DFT results

With PET-OMAD-S (machine-learned potential), we obtain for Sn2Si3C5 (space group R3m) (remark: doubtful: it includes the strain energy of another functional's geometry) an energy of formation of 0.67 eV/atom.
With PBE, we obtain for monoclinic Ge2IrPd (space group #4) (remark: doubtful: it includes the strain energy of another functional's geometry) an energy of formation of -0.22 eV/atom.
Calculations on trigonal COPbZr (space group #156) with SevenNet-l3i5 (machine-learned potential) (remark: doubtful: it includes the strain energy of another functional's geometry) yield an energy of formation of -0.70 eV/atom.
With LDA, we obtain for trigonal AlN2Y (space group #156) an energy of formation of -1.74 eV/atom.
With LDA, we obtain for orthorhombic GePd2 (space group #62) an energy of formation of -0.53 eV/atom.
With PBE, we obtain for orthorhombic Fe2K9Sn2 (space group #63) an energy of formation of 0.31 eV/atom.
Calculations on tetragonal Cu2NbSi4Y (space group #99) with LAK (remark: doubtful: it includes the strain energy of another functional's geometry) yield an energy of formation of -0.31 eV/atom.
Calculations on Hf4AlGeC2 (space group P-6m2) with AM05 yield an energy of formation of -0.81 eV/atom.